Simulation summary

GaInO₄Zn (R3m), Au_{Ga}, ordered host, defect in charge state 0 by PBEsol → shortest Au–O interatomic distance 1.99 angstrom, bond-stretching force constant k between Au and its nearest O neighbor 14.6 eV/Å², separation of gold from its 2nd nearest neighbouring oxygen atom 2.00 angstrom, k_stretch(Au–O) for the 2nd closest O atom to Au 13.7 eV/Å², distance from Au to each of its 3rd to 4th closest O neighbors 2.02 angstrom, k_stretch(Au–O) for the 3rd–4th nearest O 11.3 eV/Å²
cubic In₂O₃, Au_{In}, In position of site symmetry S₆, defect charge +2 by r2SCAN → radial distance R of the 6 nearest O atoms from Au 2.03 angstrom, longitudinal force constant Φ_L(Au–O) for the 6 O atoms nearest to Au 11.4 eV/Å²